First-principles data

Calculations on a free-standing (112) film of 8 cation layers cut from tetragonal (P42/nmc) ZrO2 (indexed on a 3.6 × 3.6 × 5.2 Å cell, with 3 × (O added as a peroxide) on each face per 37 Å² cell) with one-shot HSE06 on r2SCAN+rVV10 orbitals and geometries (remark: not checked against measurements) yield a surface energy γ (mean of both faces, relative to the crystal and free O2 at 0 K) of 2.17 J m⁻², a relative energy ΔE taking the bulk m-phase (P21/c) and isolated O2 at 0 K as zero of 722.5 meV per cation, a polymorph energy of the bulk from which the slab was cut, measured from the monoclinic (P21/c) bulk of 96.6 meV per cation, a peroxide formation energy per added O, referenced to the clean slab and O2 (negative = exothermic) of 0.434 eV and an ionization energy shift with respect to the bare film (referenced to the bulk band edge, average of both faces) of 2.46 eV.

Calculations on an unsupported (001) nanosheet comprising 6 cationic layers of orthorhombic Pca21-HfO2 (polar axis c, with 3 H2O taken up on each face and 1 × (H⁺ taken off on the positive face and H⁺ added on the negative face) per 26 Å² cell) with one-shot HSE06 on r2SCAN+rVV10 orbitals and geometries (remark: not checked against measurements) yield a surface energy γ (mean of both faces, relative to the crystal and free H2O at 0 K) of -0.37 J m⁻², a relative energy ΔE taking the bulk m-phase (P21/c) and isolated H2O at 0 K as zero of -28.8 meV per cation and a polymorph energy of the bulk from which the slab was cut, measured from the monoclinic (P21/c) bulk of 71.9 meV per cation.

With HSE06 on r2SCAN+rVV10 geometries, we obtain for a free-standing (101) film of 8 cation layers cut from polar orthorhombic (Pca21) Hf0.5Zr0.5O2 (polar axis c, Hf and Zr in alternate planes, with 1 × (F⁻ added on the positive face and H⁺ added on the negative face) per 37 Å² cell) (remark: not checked against measurements) a surface energy γ (mean of both faces, relative to the crystal and free HF at 0 K) of 1.08 J m⁻², a relative energy ΔE taking the bulk m-phase (P21/c) and isolated HF at 0 K as zero of 378.0 meV per cation, a polymorph energy of the bulk from which the slab was cut, measured from the monoclinic (P21/c) bulk of 66.5 meV per cation and a reaction energy relative to the bare film per pair of charges added to the surfaces, with uptake of HF (negative if favorable) of -3.266 eV.